Simulation summary

PBE+D3(BJ) gives InGa₃P₂Sb₂ (space group Fmm2) an In₂PSb–Ga₂PSb mixing energy (P-4m2 endmembers as reference) of 8.182 meV atom⁻¹.